Calculated properties

We ran BEEF-vdW on orthorhombic FeCo2B (Pnma) (+2.4% (010) biaxial strain) and found that its net moment is 1.22 μB per atom. When monoclinic Ti2NbCrC3 (Cm) (lattice parameters set to Ti2TaNbC3 values) is calculated with DFT-PBEsol, the net moment is 0.13 μB per atom.